Computed values

| Formula | Space group | Theory | Volume per atom [Å3/atom] |
|---|---|---|---|
| CaY2Pd3Al3 | Amm2 | r²SCAN | 20.0 |